[r²SCAN] orthorhombic CuRu4Ta3 (No. 47), neutral V_Cu, 32-atom cell, from the pure elements: formation enthalpy = 1.69 eV
[HSE] monoclinic Al5Ni2Co2Ru(11-20) surface (No. 8), 6.1 Å film (remark: doubtful: it includes the strain energy of another functional's geometry): surface energy σ = 2.04 J m⁻²
[PET-OMat-S (machine-learned potential)] monoclinic Ti6CN3 (No. 11): bulk elastic modulus = 200 GPa
[r²SCAN] triclinic Al3Ga3PAs5 (No. 1), S_As (site 2 of 5), 1 in 10: a = 3.990 Å, length of lattice vector b = 6.884 Å, lattice constant c = 10.52 Å, ⟨d⟩ from the doped site to its 4 NNs = 2.466 Å, volume change per atom = -0.402 %
[GW (G0W0 from r²SCAN)] KZnSb (P-6m2), (11-20) surface, 4.5 Å film: calculated minimum direct band gap = 2.698 eV
[SCAN] hexagonal Al2Pt3Mg3 (No. 193), In_Al, 1 in 8: N(E) within ~0.4 eV of E_F = 0.346 states/eV per atom
[GGA-PBEsol] monoclinic NiLa2GeO6 (No. 12), Al_Ge, 1 in 4 (remark: not the ground state): calculated width of the largest electronic gap close to E_F = 0.429 eV, calculated E_LUMO − E_HOMO = 0.000 eV
[r²SCAN] tetragonal ordered Mg0.25Cd0.25Hg0.5Se (No. 121): a = 6.130 Å, lattice constant c = 12.14 Å
[AM05] chalcopyrite ZnSiAs2, Ir_Si, 1 in 8 (remark: doubtful: the moment doesn't fit the electron count, so bands are partly filled on this k-mesh): total magnetic moment per cell = 0.526 Bohr magnetons, largest on-site spin moment = 0.182 Bohr magnetons
[HSE] monoclinic TaLaO4, Si_O (site 4 of 4), 1 in 16: substitution energy = 7.88 eV
[GGA-PBEsol] tetragonal Al2CoIr (No. 123): total magnetic moment per atom = 0.04 Bohr magnetons per atom
[GGA-PBEsol] Tl2TiCl2Br4 (C2/m): ΔE_f = -1.26 eV per atom
[rMS-RPBEl] cubic ordered Zr3In0.5Al0.5 (No. 200), neutral V_Al, 32-atom cell: N(E) within ~0.4 eV of E_F = 1.149 states/eV per atom
[GGA-PBEsol] Sr4P2ClBr (P2/m) (remark: doubtful): direction-averaged hole mass m_h (harmonic mean) = 0.714 mₑ
[MACE-MPA-0 (machine-learned potential)] monoclinic PdBr3 (No. 12) (remark: doubtful: it includes the strain energy of another functional's geometry): ΔE_f = -0.40 eV per atom
[TM] tetragonal PdCo3Fe4(110) surface (No. 141), 10.2 Å film: workfunction = 4.88 eV
[r²SCAN] B2 PtSc(110) surface, 6.9 Å film: surface energy σ = 1.28 J m⁻²
[r²SCAN] rhombohedral CuPd(11-20) surface (No. 166), 9.4 Å film: workfunction = 4.58 eV
[HSE] orthorhombic CdRb2FCl3 (No. 71): calculated minimum direct band gap = 5.256 eV
[r²SCAN+rVV10] tetragonal CrRb2Cl4 (No. 139) (remark: doubtful: it includes the strain energy of another functional's geometry): ΔE_f = -1.98 eV per atom
[HISS] tetragonal Zn2MgTe3(100) surface (No. 119), 4.4 Å film: CBM depth below vacuum = 2.83 eV
[HSE] hexagonal Al3PdSr3Ge2 (No. 189): calculated bandgap energy = 0.00 eV
[PBEsol+D3] tetragonal CdLiCsTe2 (No. 119): average volume per atom = 31.9 Å³/atom
[GGA-PBEsol] hexagonal Sn3Pt2PdSc3 (No. 189): average volume per atom = 19.0 Å³/atom